Calculated properties

trigonal In8 S1 Se3 Te4 [P3m1], substitutional antimony on the tellurium site (Sb(Te)) (site 1 of 4), 1/12 substitution
functional: r2SCAN+D3(BJ)
remark: doubtful
net spin moment of the cell: 0.333 μB
largest spin moment on one atom: 0.047 μB